First-principles data

At the PBE0-D3(BJ)//ωB97X-D3(BJ) level, the gas-phase dissociative electron attachment e⁻ + B(iPr)Cl2 → BCl2 + iPr⁻ (remark: not checked against measurements) shows a thermochemical threshold energy at 0 K of 4.44 eV. According to r2SCAN-D4//ωB97X-D3(BJ), the gas-phase reaction between RuO4 and CH3OH yielding the addition product RuO3(CH3O)(OH) (remark: not checked against measurements) has an activation enthalpy at 298 K (from separated reactants, singlet path) of 86.3 kJ/mol. According to ωB97M-V//ωB97X-D3(BJ), the gas-phase dissociation Rh(allyl)(CO)⁻ → Rh(CO)⁻ + allyl (remark: not checked against measurements) has a dissociation energy at 0 K of 2.64 eV. At the HSE06 on r2SCAN geometries level, an O atom (bonded to 3 Ga; 3.95 Å from the defect) at interstitial H (charge -1; as a hydroxyl; nearest metals Ga at 2.3 Å, Ga at 2.4 Å, Ga at 2.5 Å, In at 2.5 Å and In at 2.8 Å) in a-In–Ga–Zn–O with cation ratio In:Ga:Zn = 2:3:1 (remark: such values missed their lab check; a learned potential made the glass; it may ionize in a larger cell; metals trap two of the electrons, and in HSE06 such forms are almost never as stable as charge +1) shows a quadrupole coupling C_Q of ¹⁷O of 5.05 MHz. According to r²SCAN, Sn at the symmetric tilt GB in hcp Ru with boundary plane (11-21) and tilt axis [1-100] (substituting for Ru, 1.19 solute atoms per nm²) has a shortest Sn-Ru distance of 2.60 Å, a Bader charge of the Sn solute of 0.61 e and an expansion normal to the boundary, relative to the clean one of 0.04 Å. According to PBE0-D3(BJ)//ωB97X-D3(BJ), the gas-phase dissociative ionization e⁻ + W(iPr)F5 → W(iPr)F4 + F⁺ + 2 e⁻ (remark: not checked against measurements) has a thermochemical threshold energy at 0 K of 21.66 eV. According to rev-vdW-DF2, BF3 on the bare tantalum (110) surface (coverage 0.81 per nm², intact) has a shortest bond from adsorbate B to surface Ta of 2.50 Å. According to rev-vdW-DF2//r2SCAN+rVV10, MoCl5 adsorbed on a full inhibitor layer of CF3COOH (bound by CF3COOH → C2O2F3* + ½ H2; 5.6 per nm²) on bare TiN(100) surface (1.78 nm² cell) (remark: not checked against measurements) has a molecular adsorption energy (negative if bound) of -0.29 eV. At the B2GP-PLYP-D3(BJ)//ωB97X-D3(BJ) level, gaseous TiCp(OMe)2 (name: (cyclopentadienyl)dimethoxotitanium) (remark: not checked against measurements) shows a vertical ionization energy of 6.26 eV and an adiabatic ionization energy of 6.13 eV. According to ωB97M-V/SMD//B3LYP-D4, the aqueous [PH(O)2F]⁻ → [PH(O)2(OH)]⁻ conversion by H2O with release of HF (undissociated molecules at 1 mol/L in pure water, no explicit solvent) (remark: checked against only a few measurements; the continuum hydrates HF too weakly) has a Gibbs energy of reaction at 25 °C of 30.7 kJ/mol and an electronic energy of reaction of 37.6 kJ/mol. At the r2SCAN+rVV10 level, chromium-doped ZrO2 in the polar Pca2_1 phase, Cr on 6.25% of cation sites with compensating V_O on 1.56% of O sites (stress-free, one quasi-random Zr30Cr2O63 cell, single domain, axis 1 the long one and 3 along the polarization as counted from fluorite) (remark: not checked against measurements) shows an elastic constant C11 of 345 GPa, an elastic constant C22 of 376 GPa, an elastic constant C33 of 358 GPa, an elastic constant C23 of 125 GPa, an elastic constant C13 of 106 GPa and an elastic constant C12 of 140 GPa. At the PBE0-D3(BJ) level, the gas-phase reaction [BH2(NEtMe)]2 → 2 BH2(NEtMe) (remark: not checked against measurements) shows a dissociation enthalpy at 298 K of 88.6 kJ/mol and a reaction entropy at 298 K and 1 bar of 225 J/(mol K). According to r2SCAN+rVV10//rev-vdW-DF2, the reaction Ir(EtCp)* + O* → Ir* + cyclo[C(CH2CH3)(O)CHCHCHCH]* on Ir(111) (remark: the same calculation in rev-vdW-DF2 missed its lab check; the saddle is only one stage's, and another may be higher; the barrier may be too low, as DFT didn't follow the whole path; DFT didn't follow the whole path) has an activation barrier from the separately adsorbed reactants of 2.48 eV. At the harmonic transition-state theory on optB88-vdW//rev-vdW-DF2 level, the surface reaction CH3N(CH2)CHCHN(CH3)CH3* → CH3N(CH2)CHCHN(CH2)CH3* + H* on the Ni-terminated δ-Ni2Si(100) surface (axes b < a < c) (remark: the same calculation in rev-vdW-DF2 missed its lab check on barriers) shows a log10 of the forward rate constant in s⁻¹ (200 °C) of 6.3, a log10 of the forward rate constant in s⁻¹ (300 °C) of 7.4, a log10 of the forward rate constant in s⁻¹ (400 °C) of 8.2 and a log10 of the backward rate constant in s⁻¹ (300 °C, per site at unit coverages) of 8.0. At the transition-state theory on rev-vdW-DF2//r2SCAN+rVV10 level, the reaction O-H* + Hf(OtBu)4 → O-Hf(OtBu)3* + tBuOH (Hf(OtBu)4 = tetrakis(tert-butoxo)hafnium) at a full inhibitor layer of acetic acid (bound by AcOH + OH* → C2H3O2* + H2O; 3.4 per nm²), less one molecule per cell, on amorphous SiO2 with 4.1 OH per nm² (1.45 nm² cell, gas at 10 Pa) (remark: not checked against measurements; an unconfirmed saddle; one patch of a glass that a learned potential made; the slab has a lower form; with estimated vibrations) shows a Arrhenius activation energy of the reaction from the adsorbed state (250 °C) of 0.36 eV, a log10 of the rate constant of the reaction from the adsorbed state in s⁻¹ (250 °C) of 9.6, a log10 of the reverse rate constant in s⁻¹ (250 °C) of 8.1 and a log10 of the reaction probability per collision (250 °C) of -5.0. At the ωB97X-D3(BJ) level, gaseous Si(tBu)F3⁺ (doublet, cation of: (tert-butyl)trifluorosilane) shows a zero-point energy of 3.515 eV.